Computed values

Zn3Mg4O7 in Imm2 by AM05 -> calculated E_g 2.16 eV